compound	method	remark	substitution energy E_sub (Hf on the Ta site, elemental solid reference states) [eV]
Hf_Ta in TaSi2(10-12) (Si-terminated, site depth 4.2 Å)	RPBE on rescaled rev-vdW-DF2 geometries	the same calculation in rev-vdW-DF2 missed its lab check on pure metals	0.07